DFT results

At the DFT (PBEsol) level, Ga3P2As [Cc] shows a calculated band gap Eg of 1.34 eV.
According to r2SCAN+rVV10, AlSc2N3 [Immm] (+1.5% biaxial strain in the (001) plane) has a volume of 10.7 Å³/atom.